First-principles data

| Compound | Symmetry | Functional | Volume per atom [Å^3/atom] |
|---|---|---|---|
| Mg4Pd7As6 | Im-3m, cubic | GGA-PBE | 17.2 |
| Li5CSe2 | Immm, orthorhombic | r²SCAN | 16.7 |